## fluorite-type H2Lu, +4.5% shear strain between [001] and [110]
r2SCAN meta-GGA results
lowest optical-branch frequency at the BZ center (negative for an imaginary mode): 926.4 cm⁻¹
electron-phonon mass enhancement parameter λ: 0.331
mean free path l_e of conduction electrons at 300 K: 10.03 nm

## rhombohedral InNZr2 (space group R-3m)
HSE12s results
calculated bandgap energy: 0.0 eV

## SrTa2S5O (space group Cm), -1% uniaxial strain along [001]
DFT (PBEsol) results
calculated E_g^dir: 1.292 eV

## KLiO (space group P4/nmm)
DFT (PBEsol) results
electron effective mass: 0.50 m_0

## orthorhombic CuPSe (space group Pmn21)
PBEsol+DMFT results
calculated bandgap energy: 0.0 eV

## monoclinic GeSi7 (space group Cm)
r2SCAN0 results
calculated E_g^dir: 2.255 eV

## Au4GaAl3 (space group P4/mmm), on the lattice of Rh4GaAl3
r2SCAN meta-GGA results
mean nearest-neighbour distance: 2.576 Å
⟨d_NN⟩ (Au site, 8-fold coordination): 2.584 Å

## VPd3 (space group Pm-3m), +0.75% uniaxial strain along [111]
HISS results
remark: not the ground state; doubtful
magnetic moment: 0.8 μB per atom